According to r²SCAN+rVV10, a N monomer on Nb(110) has a distance to the nearest Nb atom (at the easiest hop's saddle) of 1.92 Å, a height above the clean surface's outermost atom (at the easiest hop's saddle) of 1.20 Å, a Bader charge (at the easiest hop's saddle) of -1.37 e and a magnitude of its Hirshfeld spin moment (at the easiest hop's saddle) of 0.00 μB.